Q: What does r2SCAN+D3(BJ) give for TiPt3Se6Te2 in P3m1 (fixed HfPt3Se6Te2 cell)?
A: The mean nearest-neighbour (NN) spacing is 2.578 Å and the average nearest-neighbor distance at the 6-coordinate Ti site is 2.616 Å.